Computed values

With the learned potential PET-MAD, at its own relaxed structure and not DFT's, we obtain for Nb2Ba2O5 (#4) an equilibrium volume predicted by a machine-learned interatomic potential of 16.83 Å³ per atom, a MLFF-predicted E_form after MLFF relaxation of -2.806 eV per atom and a ML-potential decomposition energy (negative if stable, all structures relaxed with the same potential) of 121 meV per atom. With PBEsol+DMFT at 600 K with a fixed double counting, paramagnetic, we obtain for FeLaSiH (#62) an energy gap from paramagnetic DMFT of 0.0 eV, a mass renormalisation factor within DMFT of 1.90, a Sommerfeld coefficient γ per formula unit from DMFT of 16.4 mJ/(mol K²), a largest instantaneous local magnetic moment along one axis from DMFT of 2.05 μ_B and a DMFT long-time local moment along one axis in the paramagnetic state, maximum over sites of 1.00 μ_B. Experimentally, FeLaSiH (ZrCuSiAs type, P4/nmm) has a band gap of 0 eV (a metal, no gap). With DFT-r2SCAN, we obtain for BaSiBi (#2) a magnetic moment of 0.00 μB/atom. Calculations on Ni2Fe4Y3Ge6 (#139) with DFT-r2SCAN yield an atomic volume of 16.4 Å³ per atom. Calculations on NiV2H6 (#139) with DFT-r2SCAN yield a bulk modulus K of 139 GPa. With r²SCAN+rVV10, we obtain for CoHf2SrP4 (#11) a crystallographic density Dx of 7.03 g/cm3, an energy relative to competing phases of 78 meV per atom, an E_coh of 5.44 eV per atom and a density of states at the Fermi energy of 0.33 per eV per atom. With DFT-r2SCAN, we obtain for VTa3 (#11) (without spin polarization) a crystallographic density Dx of 14.37 g/cm3, an E_coh of 7.16 eV per atom and a density of states at the Fermi energy of 0.77 per eV per atom. Calculations on SnFeMn (#62) with DFT-r2SCAN yield a shear modulus of 27 GPa and a Young's modulus (Y) of 70 GPa.